compound, system, method, remark, "lg of the substrate-to-substrate uptake rate ratio, Ru(0001) divided by SiO2, T = 150 °C"
bare Ru(0001) versus amorphous SiO2 with 4.1 OH per nm², "initial uptake of tricarbonyl(trimethylenemethane)ruthenium after the inhibitor 3-hexyne (100 Pa; a layer with a one-molecule gap in each cell wherever it stays), precursor at 10 Pa", transition-state theory on rev-vdW-DF2//r2SCAN+rVV10 (no better than guessing on published processes), "this method missed its lab check on sticking probabilities; first steps on ideal surfaces, not a film's selectivity; one patch of a glass that a learned potential made; the reference surface relaxed to a lower form; the slab has a lower form; this approach missed its lab check on selectivity; uptake on Ru(0001) is rough", -6.9